{"formula": "hydroxylated α-cristobalite SiO2(101) (single silanols, 4.9 OH/nm²)", "case": "band of the bend of OH bonded to Hf and Zr (the highest in wavenumber of 3 such; one mode per cell) at the reacting site after the step Zr-O-H* + HfCl4 → Zr-O-HfCl3* + HCl (earlier: ZrCl4 binds at O-H and loses Cl as HCl, then H2O replaces the grafted group's Cl with OH, releasing HCl (three times)), in-plane cell area of 1.6 nm²", "xc": "r²SCAN+rVV10", "remark": "not checked against measurements; the product may have lower forms", "infrared intensity (per cell, field normal to the surface) [km/mol]": 29}